Within r2SCAN+rVV10, OsAgCl2F6 in Cmmm is found to have a depth of the other spin channel's band edge below the valence band maximum of 0.24 eV and an energy of the other spin channel's band edge above the conduction band minimum of 0.92 eV.

Within r2SCAN+U, Nb3MoP6O24 in R3 is found to have a depth of the other spin channel's band edge below the valence band maximum of 1.83 eV and an energy of the other spin channel's band edge above the conduction band minimum of 0.02 eV.

Within r2SCAN+U, CrVMoO6 in P42nm is found to have a depth of the other spin channel's band edge below the valence band maximum of 0.84 eV and an energy of the other spin channel's band edge above the conduction band minimum of 1.15 eV.

K8Co3O8 in C2/m was studied in r2SCAN+U, where its depth of the other spin channel's band edge below the valence band maximum equals 0.65 eV and its energy of the other spin channel's band edge above the conduction band minimum equals 0.55 eV.

IrNi2MgO6 in R3 was studied in r2SCAN+U, where its depth of the other spin channel's band edge below the valence band maximum equals 0.22 eV and its energy of the other spin channel's band edge above the conduction band minimum equals 2.79 eV.

Within r2SCAN+U, PdNiBaO4 in Imma is found to have a depth of the other spin channel's band edge below the valence band maximum of 0.56 eV and an energy of the other spin channel's band edge above the conduction band minimum of 0.05 eV.

NiPt(NH3)4(C2O4)2·4H2O in I222 was studied in r2SCAN+U+rVV10, where its depth of the other spin channel's band edge below the valence band maximum equals 0.02 eV and its energy of the other spin channel's band edge above the conduction band minimum equals 0.00 eV.

KSn2VCl8 in P-1 was studied in r2SCAN+U+rVV10, where its depth of the other spin channel's band edge below the valence band maximum equals 0.30 eV and its energy of the other spin channel's band edge above the conduction band minimum equals 1.22 eV.

NpFeSrO5 in C2/c was studied in r2SCAN+U, where its depth of the other spin channel's band edge below the valence band maximum equals 0.95 eV and its energy of the other spin channel's band edge above the conduction band minimum equals 0.44 eV.

Within r2SCAN meta-GGA, Fr2AmF6 in P-3m1 is found to have a depth of the other spin channel's band edge below the valence band maximum of 2.12 eV and an energy of the other spin channel's band edge above the conduction band minimum of 1.90 eV.

Within r2SCAN+U, UNa2RbBr6 in R3 is found to have a depth of the other spin channel's band edge below the valence band maximum of 2.38 eV and an energy of the other spin channel's band edge above the conduction band minimum of 0.20 eV.

Mg10FeO11 in P-1 was studied in r2SCAN+U, where its depth of the other spin channel's band edge below the valence band maximum equals 0.90 eV and its energy of the other spin channel's band edge above the conduction band minimum equals 0.10 eV.

Within r2SCAN+U, UP2O7 in P1 is found to have a depth of the other spin channel's band edge below the valence band maximum of 2.17 eV and an energy of the other spin channel's band edge above the conduction band minimum of 0.83 eV.

Within r2SCAN+U, MoPaCeO6 in P-31c is found to have a depth of the other spin channel's band edge below the valence band maximum of 1.31 eV and an energy of the other spin channel's band edge above the conduction band minimum of 0.25 eV.

Pb2Cu7(AsO4)6 in P-1 was studied in r2SCAN+U, where its depth of the other spin channel's band edge below the valence band maximum equals 0.04 eV and its energy of the other spin channel's band edge above the conduction band minimum equals 0.07 eV.

Within r2SCAN+U, MgMn2P2O8F2 in P1 is found to have a depth of the other spin channel's band edge below the valence band maximum of 0.86 eV and an energy of the other spin channel's band edge above the conduction band minimum of 2.04 eV.

Within r2SCAN+U, NpPO4 in P21/c is found to have a depth of the other spin channel's band edge below the valence band maximum of 0.06 eV and an energy of the other spin channel's band edge above the conduction band minimum of 0.09 eV.

V4MnLi3O12 in P1 was studied in r2SCAN+U, where its depth of the other spin channel's band edge below the valence band maximum equals 2.69 eV and its energy of the other spin channel's band edge above the conduction band minimum equals 0.16 eV.

K2LaPuS4 in P2/m was studied in r2SCAN+rVV10, where its depth of the other spin channel's band edge below the valence band maximum equals 1.60 eV and its energy of the other spin channel's band edge above the conduction band minimum equals 0.77 eV.

GdLa7O12 in I212121 was studied in r2SCAN meta-GGA, where its depth of the other spin channel's band edge below the valence band maximum equals 0.02 eV and its energy of the other spin channel's band edge above the conduction band minimum equals 0.02 eV.

V2UTlO8 in P-3m1 was studied in r2SCAN+U, where its depth of the other spin channel's band edge below the valence band maximum equals 1.04 eV and its energy of the other spin channel's band edge above the conduction band minimum equals 0.27 eV.

CsRb2CeF6 in P21/c was studied in r2SCAN+U, where its depth of the other spin channel's band edge below the valence band maximum equals 4.57 eV and its energy of the other spin channel's band edge above the conduction band minimum equals 0.02 eV.

Within r2SCAN+U, LiCrVP2O8F2 in P1 is found to have a depth of the other spin channel's band edge below the valence band maximum of 1.05 eV and an energy of the other spin channel's band edge above the conduction band minimum of 0.87 eV.

Within r2SCAN+U, MnInBF6 in C2 is found to have a depth of the other spin channel's band edge below the valence band maximum of 0.24 eV and an energy of the other spin channel's band edge above the conduction band minimum of 0.03 eV.